{"compound": "MIM structure with a monoclinic HfO2(001) dielectric and TiN(111) electrodes", "system": "Ti atom (bonded to 3 N at 2.00 to 2.14 Å and 3 O at 2.03 to 2.17 Å; bonded to the added O; in the electrode's outer plane) at interstitial O (0.9 Å outside the electrode's outer plane) in a stack", "method": "PBEsol ΔSCF on r2SCAN geometries", "remark": "atoms' shifts narrowly missed their lab check; one small model of the interface", "core-level Ti 2p binding-energy shift (relative to the same atom without the defect) [eV]": 0.34, "initial-state part of the Ti 2p shift (relative to the same atom without the defect) [eV]": 0.44, "final-state (screening) part of the Ti 2p shift (relative to the same atom without the defect) [eV]": -0.10}
{"compound": "cubic W", "space_group": "Im-3m, No. 229", "system": "atomic fluorine adsorbed on the (110) surface, stepped (5 4 -1) surface without reconstruction, 11.6 Å terraces, step edges parallel to [1-11], one F for every 8.2 Å of step, at the terrace center and 2-fold coordinated by terrace W", "method": "DFT-PBEsol", "remark": "converged only to about 0.04 eV", "change in the work function from the clean surface's [eV]": 0.03}
{"compound": "Hf0.5Zr0.5O2:Er (Pca2₁, 6.25% cation-site substitution, 1.56% of O sites vacant for charge balance)", "system": "biaxially strained (+2%) (001) film, single Hf15Zr15Er2O63 SQS, coherent polarization reversal, O-crossing path through Pbcm (cation planes traversed)", "method": "r2SCAN+rVV10", "remark": "not checked against measurements", "switching barrier [meV per formula unit]": 152.6, "energy of the reversed state relative to the start, with the dopants left in place [meV per formula unit]": 4.3, "spontaneous polarization (half the charge switched along c) [μC/cm²]": 68.9}
{"compound": "2H-WSe2", "system": "Ba_W center", "method": "DD-RSH-CAM", "highest stable charge [e]": 0.00}
{"compound": "amorphous Al2O3 between TaN(001) electrodes with 4.8 more O per nm²", "system": "added F atom (bonded to 1 Al at 1.91 Å and 1 Ta at 2.21 Å with an angle of 173°; 2.1 Å into the amorphous Al2O3 from the electrode's outer plane) at F on O's site (2.1 Å into the amorphous Al2O3 from the electrode's outer plane) in a stack", "method": "DFT-r2SCAN", "remark": "one small model of the interface; the stack has a lower, rebuilt form", "Bader charge of F (ground state) [e]": -0.89, "gain of electrons on the atom with a core hole (in the bands within about 1 eV of the Fermi level)": 0.00}
{"compound": "aqueous [Y(C2H7O7P2)(H2O)6]²⁺ ion", "system": "square antiprismatic, singlet, ligand bound by 2 phosphoryl O, protonated at alcohol O and phosphoryl O ×3; ligand, in any protonation state: 1-hydroxyethane-1,1-diphosphonate", "method": "ωB97M-V/SMD//B3LYP-D4 with no outer waters", "HOMO energy [eV]": -10.424, "LUMO energy (may be a diffuse state) [eV]": 0.343, "continuum solvation energy [kJ/mol]": -954.6, "dipole moment (about the center of mass) [D]": 22.24}
{"compound": "reaction SiH3CH3* → CH3* + SiH3* on Ru/Si-terminated CsCl-type RuSi(110) precovered with 14.4 Si per nm²", "system": "in-plane cell area 0.97 nm²", "method": "harmonic transition-state theory on RPBE//rev-vdW-DF2", "remark": "the surface itself rearranges; the layer rearranges into a higher form than its reference, and a lower one may exist", "log10 of the backward rate constant in s⁻¹ (300 °C, per site at unit coverages)": -11.5}
{"compound": "aqueous conversion of [Sn(C2H6O7P2)(OH)(H2O)]⁻ (seesaw, singlet, ligand bound by 2 phosphoryl O, protonated at alcohol O and phosphoryl O ×2) to [Sn(C2H6O7P2)(OH)]⁻ (trigonal pyramidal, singlet, ligand bound by 2 phosphoryl O, protonated at alcohol O and phosphoryl O ×2)", "system": "balanced by liquid water; ligand, in any protonation state: 1-hydroxyethane-1,1-diphosphonate", "method": "ωB97M-V/SMD//B3LYP-D4 with 12 explicit outer waters and a learned potential's vibrations", "remark": "not checked against measurements; unsure by about 10 kJ/mol", "standard Gibbs energy change at 25 °C [kJ/mol]": 5.0}
{"compound": "gaseous Rh(CO)(CNMe)", "system": "name: carbonyl(methyl isocyanide)rhodium", "method": "G0W0@ωB97X-D3(BJ)//ωB97X-D3(BJ)", "remark": "not checked against measurements", "binding energy of occupied level 1 (counted from the highest, with levels of like energy grouped) [eV]": 6.6, "binding energy of occupied level 2 (counted from the highest, with levels of like energy grouped) [eV]": 7.3, "binding energy of occupied level 3 (counted from the highest, with levels of like energy grouped) [eV]": 7.9, "binding energy of occupied level 4 (counted from the highest, with levels of like energy grouped) [eV]": 8.1, "binding energy of occupied level 5 (counted from the highest, with levels of like energy grouped) [eV]": 8.3, "binding energy of occupied level 6 (counted from the highest, with levels of like energy grouped) [eV]": 8.6}
{"compound": "SiH3Cl* ⟶ SiH2Cl* + H* on a 15.8 nm⁻² Si-precovered, Si-terminated PtSi(011) surface (b < a < c)", "system": "in-plane cell area 1.58 nm²", "method": "optB88-vdW//rev-vdW-DF2", "remark": "the same calculation in rev-vdW-DF2 missed its lab check on clean surfaces' barriers; the search may have missed a lower arrangement of the layer", "activation barrier from the adsorbed reactant [eV]": 0.60, "energy of the transition state relative to the gas-phase reactant [eV]": 0.16}
{"compound": "zinc-blende SiGe", "system": "Ta_Si center, an ordered alloy, charge 0, spin 1/2, about D2d symmetry, nucleus: Ge with 4 Si at 2.40 Å, 8.21 Å from the atom with the most spin, mean of 8 alike", "method": "DFT-HSE06", "remark": "the isotropic part lacks core polarization", "principal ⁷³Ge hyperfine value (smallest in size) [MHz]": -0.47, "principal ⁷³Ge hyperfine value (middle in size) [MHz]": -0.48, "principal ⁷³Ge hyperfine value (largest in size) [MHz]": -0.54}
{"compound": "amorphous In-Ga oxide (In:Ga = 1:2)", "system": "O atom (bonded to 3 Ga; 2.56 Å from the defect) at an O vacancy (charge +2; the missing O was bonded to 2 In and 1 Ga; nearest metals Ga at 2.0 Å, In at 2.1 Å, In at 2.5 Å, In at 3.0 Å and In at 3.2 Å)", "method": "HSE06 on r2SCAN geometries", "remark": "such values missed their lab check; a learned potential made the glass", "quadrupole coupling C_Q of ¹⁷O [MHz]": 5.38}
{"compound": "B-Ta2O5", "space_group": "C2/c, No. 15", "system": "Fe_Ta center", "method": "DFT-r2SCAN", "local moment on the Fe atom (charge 0, in its PAW sphere) [μB]": 2.24, "local moment on the Fe atom (charge -1, in its PAW sphere) [μB]": 3.26, "local moment on the Fe atom (charge -2, in its PAW sphere) [μB]": 4.10, "local moment on the Fe atom (charge -3, in its PAW sphere) [μB]": 3.67}
{"compound": "the aqueous cleavage of the Ge-O bond of GeH(SiH3)2-OH (a cluster model of SiGe) by HF", "system": "3 further explicit waters, etchant at 1 mol/L, associative path", "method": "r2SCAN-D4/SMD//B3LYP-D4", "remark": "this method missed its lab check; no saddle was found, so a constrained structure stands in for it", "Gibbs energy of the second transition state relative to the separated reactants (Ge-O breaks, 25 °C) [kJ/mol]": 22.7}
{"compound": "a shorted capacitor of tetragonal (P4mm) PbTiO3 (001) on SrO-ended SrRuO3(001) and under Al(001)", "system": "17 cation planes thick, ending in TiO2, cubic perovskite SrRuO3 and fcc Al strained to fit the film, abrupt single-domain model, polarized away from the top interface", "method": "r2SCAN+rVV10", "remark": "not checked against measurements; an electrode reconstructed", "out-of-plane strain in the film's middle (relative to the bulk at the same in-plane lattice) [%]": -0.4}
{"compound": "volume diffusion of ruthenium in rhodium", "method": "RPBE", "remark": "the same calculation in r2SCAN missed its lab check", "energy of the substitutional Ru above the most stable state of Ru there [eV]": 0.00}
{"compound": "a-InGaO (In:Ga = 2:1)", "system": "O atom (bonded to 4 In; 3.28 Å from the defect) at interstitial H (charge -1; as H on metal; nearest metals In at 1.8 Å, In at 2.0 Å, Ga at 2.4 Å, Ga at 3.3 Å and Ga at 3.6 Å)", "method": "DFT-r2SCAN", "remark": "such values missed their lab check; a learned potential made the glass; usually not the lowest form at this charge", "quadrupole coupling C_Q of ¹⁷O [MHz]": 3.37, "field-gradient asymmetry η": 0.20}
{"compound": "HF/H3O⁺-mediated aqueous Si-O bond scission in Si(CH2CH2CF3)(CH3)2-OSiH3, modelling a silylated oxide or a low-k film", "system": "3 more waters included explicitly, 1 mol dm⁻³ etchant with its components already associated, proceeds directly with no adduct", "method": "PBE0-D3(BJ)/SMD//B3LYP-D4", "remark": "this method missed its lab check; the change with temperature is unreliable", "log10 of the Eyring rate per bond in s⁻¹ (80 °C, 1 mol/L of preassociated etchant)": -1.9}
{"compound": "SiH2CH3 on Si-terminated TaSi2(10-12) with 6.5 I atoms per nm² preadsorbed", "system": "in-plane cell area 1.53 nm²", "method": "optB88-vdW//rev-vdW-DF2", "remark": "the same calculation in rev-vdW-DF2 missed its lab check on clean surfaces; an adsorbed state may be short-lived; the search may have missed a lower arrangement of the layer", "formation energy (against CH4(g), SiH4(g) and H2(g)) [eV]": 0.73, "change in adsorption energy from the clean surface (positive if weaker) [eV]": 1.35}
{"compound": "CH3/C6H6-covered tetragonal MoSi2(112) (Si-terminated, 1.8 C6H6/nm²)", "system": "in-plane cell area 1.65 nm²", "method": "r2SCAN+rVV10//rev-vdW-DF2", "remark": "the same calculation in rev-vdW-DF2 missed its lab check on clean surfaces; an adsorbed state may be short-lived", "adsorption energy (negative if bound) [eV]": -2.48}
{"compound": "ZrSiO4", "space_group": "I41/amd", "system": "P on Si's site next to a vacancy of O, charge 0, spin 1/2, about Cs symmetry, nucleus: Zr with 7 O at 2.12 to 2.28 Å, 3.67 Å from the atom with the most spin", "method": "DD-PBE0 on HSE06 geometries", "remark": "not checked against measurements", "quadrupole coupling eQVzz/h of ⁹¹Zr [MHz]": -48.8}
{"compound": "amorphous oxide with a metal composition of In:Ga:Zn = 1:3:6", "system": "Zn atom (bonded to 4 O; 3.81 Å from the defect) at an O vacancy (charge +2; the missing O was bonded to 1 Ga and 3 Zn; nearest metals Zn at 2.3 Å, Zn at 2.5 Å, Zn at 2.6 Å, Ga at 2.8 Å and Zn at 3.2 Å)", "method": "DFT-r2SCAN", "remark": "not checked against measurements; a learned potential made the glass; includes a lasting rearrangement of the glass; without the cell's charged background, about 0.2 eV higher per unit of positive charge; with the core hole its sign may differ", "initial-state Zn 1s binding-energy shift (relative to its element's mean in the defect-free film) [eV]": -0.04, "initial-state Zn 1s binding-energy shift (relative to the same atom without the defect) [eV]": 0.20}
{"compound": "AlN(0001) terminated by NH2 on 75 % and NH3 on 25 % of the top-layer Al atoms", "system": "one impact of a neutral 25 eV Ar atom, 0° incidence, line of flight 0.88 Å from a H atom sitting 0.5 Å above the top and 0.77 Å from another H atom sitting 0.3 Å above the top, T_slab = 0 K, depths below the topmost host atom (negative above)", "method": "r2SCAN molecular dynamics", "remark": "one trajectory, not a mean", "depth of the projectile (at 110.2 fs) [Å]": -1.51, "depth of the projectile (at 138.3 fs) [Å]": -2.13, "depth of the projectile (at 159.3 fs) [Å]": -2.73, "depth of the projectile (at 177.6 fs) [Å]": -3.34, "depth of the projectile (at 195.2 fs) [Å]": -3.95}
{"compound": "SiICH3(ads) on the mixed Si–Ti termination of C54-TiSi2(131) (unit cell edges a < b < c)", "method": "RPBE//rev-vdW-DF2", "remark": "the same calculation in rev-vdW-DF2 missed its lab check", "formation energy (against CH4(g), SiH4(g), HI(g) and H2(g)) [eV]": -0.96}